First-principles data

Calculations on K2NaAgF6 in Fm-3m with HSE06 hybrid DFT yield a computed smallest direct gap of 2.91 eV.
With HSE06 hybrid DFT, we obtain for RbNaTeCl6 in P312 a computed smallest direct gap of 3.91 eV, a computed Eg^SOC of 3.50 eV and a computed smallest direct gap including spin–orbit coupling (SOC) of 3.54 eV.
Calculations on MgVO2 in Fd-3m with HSE06 hybrid DFT yield a computed smallest direct gap of 3.05 eV.
Calculations on C15H21Br3 in R3 with HSE06 hybrid DFT yield a computed smallest direct gap of 4.52 eV and a computed Eg^SOC of 4.47 eV.
Calculations on Rb2CdSnCl6 in R-3 with HSE06 hybrid DFT yield a computed smallest direct gap of 3.61 eV, a computed Eg^SOC of 2.93 eV and a computed smallest direct gap including spin–orbit coupling (SOC) of 3.58 eV.
Calculations on Ti2O(PO4)2 in C2/m with r2SCAN meta-GGA yield a computed smallest direct gap of 3.12 eV.
With HSE06 hybrid DFT, we obtain for zincblende cadmium oxide a computed smallest direct gap of 0.99 eV, a computed Eg^SOC of 0.97 eV and a computed smallest direct gap including spin–orbit coupling (SOC) of 0.97 eV. In experiments on CdO (Fm-3m), the optical gap is 2.3 eV (direct). In experiments on CdO (rocksalt, Fm-3m), the smallest direct gap is 2.3 eV (optical band gap).
With HSE06 hybrid DFT, we obtain for Co3(P2O7)2 in P-1 a computed smallest direct gap of 1.86 eV.
Calculations on CuInZrSe3 in P21/m with HSE06 hybrid DFT yield a computed smallest direct gap of 1.06 eV and a computed Eg^SOC of 0.76 eV.
Calculations on BaSrMgS3 in Pnma with HSE06 hybrid DFT yield a computed smallest direct gap of 3.29 eV and a computed Eg^SOC of 3.28 eV.
With HSE06 hybrid DFT, we obtain for PbC2O4·2H2O in Pnma a computed smallest direct gap of 4.36 eV, a computed Eg^SOC of 4.25 eV and a computed smallest direct gap including spin–orbit coupling (SOC) of 4.31 eV.
With HSE06 hybrid DFT, we obtain for CsErS2 in P63/mmc (remark: 4f levels left out) a computed smallest direct gap of 3.82 eV.